Computed values

| compound | symmetry | system | theory | calculated bandgap energy [eV] |
|---|---|---|---|---|
| Al3PAs2 | P3m1 | - | HSE06 hybrid DFT | 2.2 |
| La2CuTiO6 | P4/mmm | at 6 GPa | PBE+U | 0.0 |
| K2SnGeCl6 | P4/mmm | - | HSE06+D3(BJ) | 0.5 |
| TiTaCN | P4/mmm | - | AM05 | 0.0 |